{"compound": "monoclinic CaAuBiSe3(100) surface", "space_group": "P2_1/m", "system": "thickness t = 15.1 Å", "method": "DFT (LDA)", "CBM depth below vacuum [eV]": 4.60}
{"compound": "rhombohedral SrNiH6(11-20) surface", "space_group": "R-3m", "system": "thickness t = 7.0 Å", "method": "DFT-HSE06", "CBM depth below vacuum [eV]": 3.13}
{"compound": "CaVO3", "system": "film, in (100) orientation,, approximately 8 Å thick", "method": "DFT-HSE06", "remark": "doubtful", "CBM depth below vacuum [eV]": 4.53}
{"compound": "tetragonal Cs2TiClBr5(100) surface", "space_group": "I4mm", "system": "thickness t = 11.2 Å", "method": "DFT (LDA)", "CBM depth below vacuum [eV]": 5.17}
{"compound": "tetragonal AgIn2AsSe2(100) surface", "space_group": "I-4m2", "system": "thickness t = 4.3 Å", "method": "WC", "CBM depth below vacuum [eV]": 4.32}
{"compound": "tetragonal calcium chloride(101) surface", "space_group": "P4_2/mnm", "system": "thickness t = 6.9 Å", "method": "DFT-r2SCAN", "CBM depth below vacuum [eV]": 1.87}
{"compound": "rhombohedral NaAcTe2(11-20) surface", "space_group": "R-3m", "system": "thickness t = 9.4 Å", "method": "DFT-PBEsol", "CBM depth below vacuum [eV]": 2.86}
{"compound": "monoclinic In3GaAl2N6(100) surface", "space_group": "C2", "system": "thickness t = 14.9 Å", "method": "rev-vdW-DF2", "CBM depth below vacuum [eV]": 4.59}
{"compound": "monoclinic RbAgInCl6(100) surface", "space_group": "C2", "system": "thickness t = 13.8 Å", "method": "DFT (LDA)", "CBM depth below vacuum [eV]": 6.32}
{"compound": "orthorhombic In3Ga2PSb4(010) surface", "space_group": "Imm2", "system": "thickness t = 8.8 Å", "method": "DFT-r2SCAN", "CBM depth below vacuum [eV]": 4.34}
{"compound": "Sb4Se3Te3", "system": "2D form", "method": "DFT (LDA)", "remark": "doubtful", "CBM depth below vacuum [eV]": 4.85}
{"compound": "CdZn3Se2Te2", "space_group": "Cm", "system": "(010) surface, 10.5 Å film", "method": "r2SCAN+D3(BJ)", "CBM depth below vacuum [eV]": 3.63}
{"compound": "monoclinic K2Cd3SnP4(010) surface", "space_group": "Cm", "system": "thickness t = 4.3 Å", "method": "DFT-PBEsol", "CBM depth below vacuum [eV]": 2.45}
{"compound": "orthorhombic Sr2OTe(110) surface", "space_group": "Cmcm", "system": "thickness t = 12.2 Å", "method": "DFT-HSE06", "CBM depth below vacuum [eV]": 2.32}
{"compound": "Ba4CaTe5", "space_group": "R-3m", "system": "(11-20) surface, 9.6 Å film", "method": "DFT-r2SCAN", "CBM depth below vacuum [eV]": 2.31}
{"compound": "cubic dimagnesium carbide(111) surface", "space_group": "Fm-3m", "system": "thickness t = 15.7 Å", "method": "WC", "CBM depth below vacuum [eV]": 2.17}